Task: estimate the WC result for Mg2Hg3Zn2Te7 in R3m (-2.25% biaxial strain in the (10-10) plane).
Answer: calculated smallest direct gap 0.285 eV

Q: What does GLLB-SC give for Sr₂Ca₂AsBiO in I4mm, #107 ((110) plane strained biaxially by +1.5%)?
A: The calculated smallest direct gap is 2.306 eV.

Q: What does DFT-r2SCAN give for InSbS in C2/m, #12?
A: The calculated smallest direct gap is 1.582 eV.

Task: estimate the DFT-PBEsol result for Pb₂ScBiO₆ in Fm3̄m, #225.
Answer: calculated smallest direct gap 1.933 eV

Task: estimate the r²SCAN+rVV10 result for C₄H₆N₆S₃ in C2/c, #15.
Answer: calculated smallest direct gap 1.925 eV

Q: What does rev-vdW-DF2 give for Se₂I in C2/m, #12 (remark: doubtful: the gap is so narrow that the bands may be crossed or inverted)?
A: The calculated smallest direct gap is 0.661 eV.

Q: What does evGW@r²SCAN give for Ba4BiI5 in Immm (+2.25% shear strain between [010] and [001])?
A: The calculated smallest direct gap is 2.784 eV.

Q: What does RS-DDH give for ZnCdTe₂ in P4̄m2, #115 (ε_[110] = -3%, uniaxial)?
A: The calculated smallest direct gap is 1.498 eV.

Q: What does r²SCANh give for C9H5N in P-1 (-0.75% biaxial strain in the (001) plane)?
A: The calculated smallest direct gap is 3.734 eV.

Q: What does BEEF-vdW give for Bi₂TeO₆ in Aea2, #41 ((001) plane strained biaxially by +1.5%)?
A: The calculated smallest direct gap is 1.523 eV.

Q: What does rev-vdW-DF2 give for Sn₃S₂Se₄ in P3m1, #156?
A: The calculated smallest direct gap is 0.806 eV.

Q: What does DFT-HSE06 give for AgNaIn₂Te₄ in I4̄2m, #121?
A: The calculated smallest direct gap is 1.060 eV and the hole mass (harmonic mean over directions) is 0.335 m_e.

Q: What does DFT-HSE06 give for ZnInAsTe in R3m, #160?
A: The calculated smallest direct gap is 0.965 eV.

Task: estimate the sX-LDA result for Rb₂ZnSnTe₄ in I4̄2m, #121 (ε_[001] = -1%, uniaxial).
Answer: calculated smallest direct gap 1.537 eV and hole mass (harmonic mean over directions) 0.687 m_e

Q: What does GW (G₀W₀@r²SCAN) give for C2H4Sb4 in Cc?
A: The calculated smallest direct gap is 2.241 eV.

Q: What does HSE06+D3 give for C₆H₁₄S₅ in C2, #5 (P = 3 GPa)?
A: The calculated smallest direct gap is 4.947 eV and the hole mass (harmonic mean over directions) is 1.412 m_e.